{"compound": "tetragonal Au2BiY2", "space_group": "P4/mbm", "method": "DFT (r2SCAN)", "D(E) averaged from about 0.2 eV below to about 0.2 eV above E_F [states/eV per atom]": 0.494}
{"compound": "CdHg3SeS3", "space_group": "R3m", "method": "AM05", "remark": "doubtful: it includes the strain energy of another functional's geometry", "formation energy per atom [eV/atom]": -0.3}
{"compound": "monoclinic Al3BGaN5", "space_group": "Cm", "method": "MS-B86bl", "remark": "doubtful: the cell and its end members may not have kept one structure", "formation energy referenced to the Imm2 phases of Ga2Al3N5 and B2Al3N5 [meV per atom]": 34.98}
{"compound": "rhombohedral MgPd4Sn2Sr", "space_group": "R-3m", "system": "(11-20)-oriented surface, 6.8 Å film", "method": "DFT-PBEsol", "remark": "doubtful", "D(E) averaged from about 0.2 eV below to about 0.2 eV above E_F [states/eV per atom]": 0.459}